[AM05] rock-salt ZnO (space group Fm-3m), started as rocksalt: energy relative to the P42/mmc structure = -201.7 meV/atom